Calculated properties

4H-SiC (space group P6₃mc), Mg-vacancy pair (Mg_Si–V_C), 4H polytype, -2 charge state, C site with 4 Si neighbors at 1.88–1.90 Å and Si site with 4 C neighbors at 1.88–1.89 Å / r2SCAN meta-GGA (remark: such values missed their lab check) / mean C 1s BE shift vs. defect-free bulk in the initial-state approximation (2 atoms 2.6 Å from the defect centre, lower-valued of 2 groups at this distance) -1.89 eV / C 1s BE(defective) − BE(pristine), initial state only, single atom, higher-valued of 2 kinds of site at 2.6 Å from the defect centre -1.67 eV / initial-state chemical shift of the carbon 1s binding energy for one atom 3.0 Å from the centre of the defect, referenced to the perfect lattice -0.90 eV / initial-state C 1s BE shift vs. the perfect crystal (avg. of 2 atoms, 3.1 Å from defect center) -0.25 eV / initial-state C 1s BE shift vs. the perfect crystal (avg. of 2 atoms, 3.8 Å from defect center) -0.45 eV